| Formula | Space group | Case | Theory | Remark | Result |
|---|---|---|---|---|---|
| In3GaTeSe3 | Pm | atomically thin sheet, 1-layer slab | LDA | - | computed smallest direct gap 1.549 eV |
| Hf2Ni2Sn (100) surface | P4_2/mnm | t_film = 3.5 Å | HSE06 | doubtful: it includes the strain energy of another functional's geometry | surface energy 2.06 J/m2 |